Calculated properties

Formula	Space group	Theory	Result
Co2Si	Pnma	r²SCAN	Re ε_r at 633 nm wavelength -1.1
IrRuCaP2	P3221, No. 154	r²SCAN	EFG V_zz (Ir) 7.11 ×10²¹ V/m²; asymmetry parameter η of the Ir EFG tensor 0.12; magnitude of e²qQ/h at the Ir site 140 MHz; highest NQR transition frequency for Ir 70.4 MHz